Computed values

HSE12s gives a lead atom occupying an iridium lattice site (Pb_Ir) in a sheet of IrSF (1 in 12) a calculated largest energy gap near the Fermi level of 1.760 eV, a net spin magnetic moment per cell of 1 Bohr magnetons and a maximum spin magnetic moment on a single atom of 0.286 Bohr magnetons. LDA predicts that Ir substituting for Cu in θ-Al2Cu [I4/mcm] (25% Ir) has a DOS within ~0.4 eV of E_F of 0.375 states/eV per atom. MGGAC predicts that AsP3 [R3] has a calculated bandgap energy of 1.64 eV. HSE06 gives ordered Cs0.75Na0.25Te [Immm] (remark: doubtful: it includes the strain energy of another functional's geometry) an enthalpy of formation of -0.93 eV per atom.